amorphous InGaZnO4 (cooled at 270 K/ps), O atom (of a hydroxyl; neighbours In at 2.15 Å (which has 6 O), In at 2.23 Å (5 O); H at 0.963 Å; 0.96 Å from the defect) at interstitial H (charge -1; as a hydroxyl; nearest metals In at 2.7 Å, In at 2.8 Å, Ga at 3.2 Å, In at 3.5 Å and Zn at 3.5 Å) | LAK ΔSCF on r²SCAN geometries (remark: a learned potential made the glass; it may ionize in a larger cell; metals trap two of the electrons, and in HSE06 such forms are almost never as stable as charge +1; without the cell's charged background, about 0.2 eV higher per unit of positive charge) | core-electron binding energy shift ΔCEBE of O 1s from the O mean in the defect-free film 0.70 eV